Calculated properties

According to r²SCAN, a Ga atom (bonded to 4 O; 3.54 Å from the defect) at an O vacancy holding one H (charge -1; as H on metal; the missing O was bonded to 2 In and 2 Zn; nearest metals Zn at 1.8 Å, Zn at 1.9 Å, In at 2.4 Å, In at 3.1 Å and Zn at 3.5 Å) in amorphous oxide with a metal composition of In:Ga:Zn = 2:1:3 (remark: not checked against measurements; a learned potential made the glass; the structure isn't a minimum in HSE06; it may ionize in a larger cell; metals trap two of the electrons, and in HSE06 such forms are almost never as stable as charge +1; without the cell's charged background, about 0.2 eV higher per unit of positive charge; with the core hole its sign may differ) has an initial-state ΔBE(Ga 1s) vs. the Ga mean in the defect-free film of 0.02 eV and an initial-state ΔBE(Ga 1s) vs. the same atom without the defect of -0.20 eV.

At the r²SCAN level, a Ga atom (bonded to 4 O; 3.38 Å from the defect) at an O vacancy with two H 4.0 and 5.8 Å away (charge +2; as one H on metal and a hydroxyl; the missing O was bonded to 3 Ga; the metals nearest to the vacant site are Ga at 2.1 Å, Ga at 2.2 Å, Ga at 2.6 Å, Ga at 2.8 Å and Ga at 3.0 Å) in amorphous In-Ga-O with In:Ga = 1:5 (remark: not checked against measurements; a learned potential made the glass; includes a lasting rearrangement of the glass; without the cell's charged background, about 0.2 eV higher per unit of positive charge; with the core hole its sign may differ) shows an initial-state ΔBE(Ga 1s) vs. the Ga mean in the defect-free film of -0.12 eV and an initial-state ΔBE(Ga 1s) vs. the same atom without the defect of 0.02 eV.

At the r²SCAN level, a Ga atom (bonded to 4 O; 2.73 Å from the defect) at interstitial H (charge +1; as a hydroxyl; nearest metals Ga at 2.3 Å, Ga at 2.4 Å, Ga at 2.7 Å, Ga at 3.0 Å and Ga at 3.0 Å) in amorphous oxide with a metal composition of In:Ga:Zn = 1:4:1 (remark: not checked against measurements; a learned potential made the glass; without the cell's charged background, about 0.2 eV higher per unit of positive charge; with the core hole its sign may differ) shows an initial-state ΔBE(Ga 1s) vs. the Ga mean in the defect-free film of -0.09 eV and an initial-state ΔBE(Ga 1s) vs. the same atom without the defect of 0.06 eV.

At the r²SCAN level, a Ga atom (bonded to 4 O; 3.39 Å from the defect) at an O vacancy holding one H (charge -1; as H on metal; the missing O was bonded to 2 In, 1 Ga and 1 Zn; nearest metals In at 1.7 Å, Zn at 2.2 Å, Ga at 2.3 Å, In at 3.1 Å and Ga at 3.4 Å) in amorphous oxide with a metal composition of In:Ga:Zn = 2:3:1 (remark: not checked against measurements; a learned potential made the glass; it may ionize in a larger cell; metals trap two of the electrons, and in HSE06 such forms are almost never as stable as charge +1; without the cell's charged background, about 0.2 eV higher per unit of positive charge; with the core hole its sign may differ) shows an initial-state ΔBE(Ga 1s) vs. the Ga mean in the defect-free film of 0.08 eV and an initial-state ΔBE(Ga 1s) vs. the same atom without the defect of 0.06 eV.